crystal & system & method & remark & result \\
\hline
aqueous cleavage of the Si-O bond of Si(OH)-O at a corner of the cube Si8O12, whose other corners bear H (a cluster model of SiO2) by HF & plus 3 explicit H2O, etchant conc. 1 M, proceeding associatively & r²SCAN-D4/SMD//B3LYP-D4 & this method missed its lab check & Gibbs energy barrier at 25 °C (largest rise from the reactants or any minimum reached first) 54.0 kJ/mol; log10 of the Eyring rate per bond in s⁻¹ (25 °C, 1 mol/L of etchant) 3.3 \\
the aqueous cleavage of the In-O bond of In(OH)2(H2O)-OIn(OH)2(H2O) (a cluster model of In2O3) by HF2⁻ & 3 further explicit waters, etchant at 1 mol/L, a path on which the metal first binds the new group & r²SCAN-D4/SMD//B3LYP-D4 & this method missed its lab check; the metal has fewer neighbors than in many solids, so may react far more easily than its film; the metal may hold too few waters; ωB97M-V's barriers on metals are below measured ones; forms with a further bridge, which can be much lower, were left out & Gibbs energy barrier at 25 °C (largest rise from the reactants or any minimum reached first) 34.4 kJ/mol; log10 of the Eyring rate per bond in s⁻¹ (25 °C, 1 mol/L of etchant) 6.8 \\
aqueous cleavage of the Si-O bond of SiF3-OAs(OH)2 (a cluster model of arsenic-doped oxide) by HF with H3O⁺ & 1 M pre-complexed etchant, +3 explicit H2O, associative route & r²SCAN-D4/SMD//B3LYP-D4 & this method missed its lab check & Gibbs energy barrier at 25 °C (largest rise from the reactants or any minimum reached first) 27.9 kJ/mol; log10 of the Eyring rate per bond in s⁻¹ (25 °C, 1 mol/L of preassociated etchant) 7.9 \\
the aqueous cleavage of the Si-O bond of Si(OSi(OH)3)2F-OSi(OH)3 (a cluster model of SiO2) by acid hydrolysis with H3O⁺ & 3 further explicit waters, etchant at 1 mol/L, an alternative to the lowest path found, associative path & ωB97M-V/SMD//B3LYP-D4 & this method missed its lab check; probably too high, as the hydronium must stay beside the bond & Gibbs energy barrier at 25 °C (largest rise from the reactants or any minimum reached first) 95.7 kJ/mol \\
aqueous oxidation of the Si-Si bond of Si(OH)3-SiH2BH3⁻ (a cluster model of boron-doped silicon) by peracetic acid & 3 additional explicit water molecules, 1 M etchant, single-step oxidation & r²SCAN-D4/SMD//B3LYP-D4 & this method missed its lab check & Gibbs energy barrier at 25 °C (largest rise from the reactants or any minimum reached first) 43.0 kJ/mol; log10 of the Eyring rate per bond in s⁻¹ (25 °C, 1 mol/L of etchant) 5.3 \\
H3PO4-mediated Si–N bond breaking with H3O⁺ participation in the Si(NH2)3-N(SiH3)2 cluster model of SiN_x in aqueous media & 1 M pre-complexed etchant, +3 explicit H2O, associative route & LC-ωPBE-D3(BJ)/SMD//B3LYP-D4 & this method missed its lab check; probably overstates the barrier, as another protonated group would leave first; ωB97M-V's Si-N barriers are far below those from measured etch rates & Gibbs energy barrier at 25 °C (largest rise from the reactants or any minimum reached first) 52.6 kJ/mol; log10 of the Eyring rate per bond in s⁻¹ (25 °C, 1 mol/L of preassociated etchant) 3.6 \\
the aqueous cleavage of the Si-O bond of Si(OH)3-OHf(OH)3 (a cluster model of a silicate of Hf) by F⁻ & 3 further explicit waters, etchant at 1 mol/L, an alternative to the lowest path found, associative path & LC-ωPBE-D3(BJ)/SMD//B3LYP-D4 & this method missed its lab check; the metal has fewer neighbors than in many solids, so may react far more easily than its film; the metal may hold too few waters; forms with a further bridge, which can be much lower, were left out & Gibbs energy barrier at 25 °C (largest rise from the reactants or any minimum reached first) 59.6 kJ/mol \\
Si-H bond oxidation by aqueous peracetic acid (Si cluster model Si(SiH3)2F-H) & 3 additional explicit water molecules, 1 M etchant, stepwise oxidation & r²SCAN-D4/SMD//B3LYP-D4 & this method missed its lab check & Gibbs energy barrier at 25 °C (largest rise from the reactants or any minimum reached first) 40.8 kJ/mol; log10 of the Eyring rate per bond in s⁻¹ (25 °C, 1 mol/L of etchant) 5.6 \\
aqueous-phase scission of the silicon–germanium bond in SiH3-GeH3 (a molecular model for SiGe) by the OH⁻ ion & plus 3 explicit H2O, etchant conc. 1 M, proceeding associatively & PBE0-D3(BJ)/SMD//B3LYP-D4 & this method missed its lab check; ωB97M-V's barriers for Ge and SiGe are far above those from measured etch rates & Gibbs energy barrier at 25 °C (largest rise from the reactants or any minimum reached first) 55.5 kJ/mol; log10 of the Eyring rate per bond in s⁻¹ (25 °C, 1 mol/L of etchant) 3.1 \\
the aqueous cleavage of the Si-O bond of SiH2(OSiH3)-OSiH3 (a cluster model of hydrogen silsesquioxane) by HF2⁻ & 3 further explicit waters, etchant at 1 mol/L, associative path & ωB97M-V/SMD//B3LYP-D4 & this method missed its lab check & Gibbs energy barrier at 25 °C (largest rise from the reactants or any minimum reached first) 43.9 kJ/mol; log10 of the Eyring rate per bond in s⁻¹ (25 °C, 1 mol/L of etchant) 5.1; log10 of the second-order Eyring rate constant per bond in L mol⁻¹ s⁻¹ (25 °C, dilute limit) 5.1 \\
aqueous-phase scission of the germanium–silicon bond in Ge(GeH3)2(OH)-SiH3 (a molecular model for SiGe) by the HF2⁻ ion & microsolvated by 3 extra waters, 1 mol/L etchant, associative route, not the most favorable path found & r²SCAN-D4/SMD//B3LYP-D4 & this method missed its lab check; ωB97M-V's barriers for Ge and SiGe are far above those from measured etch rates & Gibbs energy barrier at 25 °C (largest rise from the reactants or any minimum reached first) 148.5 kJ/mol \\
aqueous-phase scission of the aluminum–oxygen bond in Al(OH)F(H2O)-OAl(OH)2(H2O) (a molecular model for Al2O3) by the HF2⁻ ion & 3 added explicit waters, c(etchant) = 1 mol/L, via initial addition of the new group to the metal & LC-ωPBE-D3(BJ)/SMD//B3LYP-D4 & this method missed its lab check; the metal has fewer neighbors than in many solids, so may react far more easily than its film; the metal may hold too few waters; ωB97M-V's barriers on metals are below measured ones; forms with a further bridge, which can be much lower, were left out & Gibbs energy barrier at 25 °C (largest rise from the reactants or any minimum reached first) 40.9 kJ/mol; log10 of the Eyring rate per bond in s⁻¹ (25 °C, 1 mol/L of etchant) 5.6 \\